Computed values

compound; symmetry; system; method; remark; result
a-WO₃ with 4.1 OH/nm² (W native oxide model); -; reaction O-H* + HfCp2Me2 → O-Hf(C5H5)2Me* + CH4 (HfCp2Me2 = bis(cyclopentadienyl)dimethylhafnium), supercell area of 1.46 nm²; rev-vdW-DF2//r2SCAN+rVV10; "r2SCAN+rVV10 missed its lab check on barriers; a lower path may exist; one patch of a glass that a learned potential made"; "activation energy from the adsorbed state 0.12 eV; ΔE‡ relative to the separated reactants -0.71 eV"
gas-phase dissociative ionization e⁻ + RuCpH → RuCp + H⁺ + 2 e⁻; -; -; ωB97M-V//ωB97X-D3(BJ); not checked against measurements; thermochemical onset at 0 K 16.61 eV
wurtzite Ga₀.₇₅Sc₀.₂₅N with 16.7% Al on the cation sublattice; -; zero external stress, random alloy modelled by one Ga₂₈Sc₁₂Al₈N₄₈ SQS; r2SCAN+rVV10; -; "effective coordination number of gallium 4.0; average bond length of Ga 1.955 Å; effective coordination number of aluminum 4.0; average bond length of Al 1.905 Å; effective coordination number of scandium 4.0; average bond length of Sc 2.074 Å"
H₂ adsorbed on N(CH₃)₂-precovered Mo(110) with 4.5 N(CH₃)₂ per nm²; -; A = 1.12 nm²; rev-vdW-DF2; "this method missed its lab check on clean surfaces; it may split as it lands; it binds differently on the clean surface"; adsorption energy difference from the bare surface (positive if weaker) 0.34 eV
the reaction Ru(tmm)(CO)3* + O* → Ru(tmm)(CO)2* + CO2* on Ru(10-11); -; tmm: trimethylenemethane; harmonic transition-state theory on optB88-vdW//rev-vdW-DF2; "the same calculation in rev-vdW-DF2 missed its lab check on barriers; only an estimate, as no saddle converged"; "log10 of the forward rate coefficient in s⁻¹ per surface site at 200 °C, for unit coverages of the reactants -5.9; log10 of the forward rate coefficient in s⁻¹ per surface site at 300 °C, for unit coverages of the reactants -2.5; log10 of the forward rate coefficient in s⁻¹ per surface site at 400 °C, for unit coverages of the reactants -0.1; common logarithm of the rate constant of the back reaction in s⁻¹ per site, at 300 °C and unit coverages 0.9"
H_i in amorphous InGaZnO₄ generated with a cooling rate of 270 K/ps; -; 168-atom model no. 4; HSE06 + transition-state theory with r2SCAN prefactors; "a learned potential made the glass; the activation energy is too high, to judge by measurements; the highest saddle's energy is only estimated"; "lg(D / cm² s⁻¹) at 100 °C, Fermi level at EC, with trapping at charge -1 -20.6; lg(D / cm² s⁻¹) at 200 °C, Fermi level at EC, with trapping at charge -1 -16.6; lg(D / cm² s⁻¹) at 300 °C, Fermi level at EC, with trapping at charge -1 -14.1; lg(D / cm² s⁻¹) at 400 °C, Fermi level at EC, with trapping at charge -1 -12.3"
gas-phase oxidative addition Ir(acac)(cod) + H2O → IrH(acac)(cod)(OH); -; acac: acetylacetonate, cod: 1,5-cyclooctadiene; transition-state theory with Eckart tunneling on ωB97M-V//ωB97X-D3(BJ); "this method missed its lab check on rates; may be far slower at low pressure"; "decadic logarithm of the fraction of reactive collisions in the infinite-pressure limit at 100 °C -23.8; decadic logarithm of the fraction of reactive collisions in the infinite-pressure limit at 200 °C -19.7; decadic logarithm of the fraction of reactive collisions in the infinite-pressure limit at 300 °C -17.1; decadic logarithm of the fraction of reactive collisions in the infinite-pressure limit at 400 °C -15.2"
hydroxylated wurtzite ZnO(10-10) surface with 3.0 terminal OH, 3.0 bridging OH and 3.0 adsorbed H₂O per nm²; -; "band of the bend of OH bonded to Zn (mixed with the torsion of OH2 bonded to Zn; 4 modes per cell), simulation cell of 1.3 nm²"; r2SCAN+rVV10; such values missed their lab check in r2SCAN+rVV10; "harmonic vibrational frequency (intensity-weighted average) 717 cm-1; vibrational wavenumber in the harmonic approximation with hydrogen exchanged for deuterium 536 cm-1"
zinc-blende gallium phosphide; F-43m; v_{Ga}-mediated Ge_{Ga} diffusion, path: the lowest for long-range travel, charge -2; GGA-PBEsol; not checked against measurements; "Em 2.04 eV; migration volume ΔVm = ∂Em/∂P 0.7 Å^3; dE_m/dε for in-plane biaxial strain, (001) plane (ε > 0 in tension, min. over orientations) -51 meV/%; rate of change of the diffusion barrier with equibiaxial tensile strain in the (001) plane, highest value over orientations 90 meV/%; smallest signed change in migration barrier per unit tensile strain over all orientations, uniaxial stress along [110] -34 meV/%; maximum strain derivative of the migration barrier over orientations, uniaxial stress along [110] (tensile strain positive) 59 meV/%"
(O₂)_i in a-InZnO (In:Zn = 1:2); -; at a site beside a void where it rests at charge -1 as a superoxide ion, with O bonded to Zn at 2.08 Å, Zn at 2.15 Å, Zn at 2.49 Å, and O bonded to In at 2.22 Å, In at 2.47 Å, Fermi level at the conduction band minimum, against O2 gas; HSE06 (relaxed in HSE06); "a learned potential made the glass; not checked against measurements, and a related check on crystals missed; without dispersion; one site in one model"; formation energy at charge -2 0.32 eV
C; Fd-3m; O on C's site; HSE06 hybrid DFT; -; highest thermodynamically stable charge state 2 e
m-hafnium oxide; -; Hᵢ-Nᵢ complex, net spin moment: 0 μB for charge +2, 1 μB for charge +1, metastable defect configuration for charge +1; HSE06 + one-dimensional multiphonon theory; "one charge is never the lowest (negative U); from an extrapolated curve; near or past the s-wave limit, so it only shows fast capture; such values missed their lab check badly, and real capture can be far faster"; "direct nonradiative multiphonon electron capture cross section at T = 300 K, initial charge state +2 1.7e-13 cm²; direct nonradiative multiphonon electron capture cross section at T = 150 K, initial charge state +2 3.7e-13 cm²; direct nonradiative multiphonon electron capture cross section at T = 450 K, initial charge state +2 1.1e-13 cm²; electron capture coefficient Cn at 300 K by direct multiphonon capture, initial charge state +2 1.6e-06 cm³/s; local Arrhenius activation energy of the electron-capture cross-section σn at about 300 K, trap charge +2 before capture -0.03 eV"
bare Co(0001); -; "reaction HfCl4 → HfCl3* + Cl* at a full inhibitor layer of 3-hexyne (bound by hexyne → C6H9* + ½ H2; 3.4 per nm²), less one molecule per cell,, 1.47 nm² cell"; optB88-vdW//r2SCAN+rVV10; not checked against measurements; ΔEr for forming the adsorbed products from the non-interacting reactants -0.72 eV
ordered Sc₀.₁₂₅Al₀.₈₇₅N; Cm; Ti_{Al} center, atomically ordered alloy, substitution at the 2a Wyckoff site, 4 neighbouring N atoms, average site–N distance 1.91 Å; r2SCAN meta-GGA; -; "Bader charge on Ti for defect charge state q = +1 2.06 e; Bader charge on Ti for defect charge state q = 0 1.79 e; Bader charge on Ti for defect charge state q = -1 1.49 e"
O vacancy near the SiO₂/Si₃N₄ interface; -; d = 4.1 Å from interface 2 into a-SiO₂, local coordination 2 × Si, EF = EV (a-Si₃N₄), μ ref. O₂ molecule; r2SCAN meta-GGA; "one site in one model; not checked against measurements"; "formation energy of the defect with charge q = +1 5.26 eV; formation energy of the defect with charge q = 0 6.65 eV"
Si(100)-(2×1) with H-Si-Si-H surface dimers (one H per dimer atom); -; butylphosphonic acid adsorbed, supercell area of 1.18 nm²; optB88-vdW//r2SCAN+rVV10; not checked against measurements; adsorption energy for molecular (undissociated) adsorption, negative if favourable -0.83 eV
bare C54-TiSi2(001); -; "surface Ti atom (bonded to 7 Si, and to O of the adsorbate; level with the adsorbate-free surface's top heavy atom) beside intact adsorbed acetone, coverage 0.64 per nm²"; RPBE ΔSCF on r2SCAN+rVV10 geometries; "its lab check passed, but had no case like this; the thin slab distorts; the surface is metastable, as it has a lower form"; Ti 2p3/2 relative binding energy (substrate line set to zero) 0.53 eV
rutile-phase TiO₂ containing 2 Al in place of Ti and 1 vacant O site per 8 formula units; -; most stable configuration found, pseudomorphic (110) film on RuO₂, Cm symmetry, parent rutile axes a ≤ b, monodomain, 0 K, fixed strain; GGA-PBEsol; "the same calculation in r2SCAN+rVV10 missed its lab check; the cell is polar, so this may be a frozen ferroelectric's response; r2SCAN+rVV10 missed a lab check of how strain shifts anatase's soft mode; undoped rutile TiO2 comes out much too soft"; "change in out-of-plane polarization from 0 to 1 MV/cm, for the softer sign of the field 2.69 μC cm⁻²; volumetric energy storage density (ESD) at 1 MV/cm across the film thickness in the softer bias polarity 1.36 J/cm³"
InGaZnO₄ (space group R3m) doped with 1.4×10²¹ cm⁻³ Si on 11.1% of the In sites; -; layered Ga/Zn ordering, periodically repeated neutral impurities, r2SCAN lattice of the pure host crystal, spin-orbit coupling not included; r2SCAN meta-GGA; not checked against measurements; Ω_cell × rms electron–dopant matrix element Mkk′ for k and k′ 0.73 Å⁻¹ apart at 1.51 eV from the band edge 44 eV Å³
GaN(10-10) with coadsorbed OH (one on each surface Ga) and H (one on each surface N); -; etch step *Ga + *OH + HF(g) + HF(g) → *Ga-F + HF(g) + H2O(g) (HF turning OH into H2O, with a second HF as the proton's relay), in-plane cell area of 0.99 nm²; HSE06-D3(BJ)//r2SCAN+rVV10; "not checked against measurements; a higher saddle may lie on the way; the saddle covers only a later part of the step; the saddle covers only part of the step"; transition-state energy relative to the adsorbed products 0.05 eV
Ga₂O₃ (amorphous); -; O atom (bonded to 4 Ga at 1.85 to 2.15 Å), defect-free quenched configuration #2; r2SCAN with semicore states; "such values missed their lab check; a learned potential made the glass"; NQCC C_Q for ¹⁷O -1.84 MHz
Au₅K₃Pb; Imma; structure optimized with r2SCAN, axes chosen so that b > c > a; HSE06 hybrid DFT; -; specific Sharvin conductance, (111) plane 0.206 ×10¹⁵ S/m²
rutile-phase TiO₂ containing 1 Be in place of Ti and 1 vacant O site per 12 formula units; -; most stable configuration found, cell and ions fully relaxed, P1 symmetry, ideal rutile axes (a ≤ b); r2SCAN+rVV10; "not checked against measurements; undoped rutile TiO2 comes out much too soft; includes local shifts around the defects"; "average Ti polar off-centering along a 0.004 Å; mean Ti polar displacement ⟨ub⟩ 0.002 Å; average Ti polar off-centering along c 0.056 Å"
transition state of the gas-phase oxygen transfer Co(CO)3 + N2O → CoO(CO)3 + N2; -; quartet path; ωB97X-D3(BJ); -; "length of the breaking N–O bond 1.24 Å; N-O Mayer bond order (breaking bond) 1.48; distance between the Co and O atoms of the bond being made 3.20 Å; Co–O Mayer bond order (forming bond) 0.07"